r2SCAN on HSE06 geometries gives Ag on Si's site in diamond cubic Si (space group Fd-3m) (charge 0, spin 1/2, about Cs symmetry, nucleus: Si with 4 Si at 2.35 to 2.37 Å, 2.35 Å from the atom with the most spin, mean of 2 alike) (remark: not the lowest state that a search found; not HSE06's ground state; may be spin-contaminated; sensitive to the k-mesh; rough, as it's sensitive to the k-mesh; the isotropic part lacks core polarization) a Si-29 contact hyperfine constant of 17.6 MHz and an anisotropic part b of the silicon-29 hyperfine interaction (where A∥ = a + 2b) of 3.27 MHz.